Calculated properties

chalcopyrite AgInTe$_{2}$
functional: r2SCAN+rVV10
percent change of axes for 1 percent of volume (a): 0.34
percent change of axes for 1 percent of volume (c): 0.33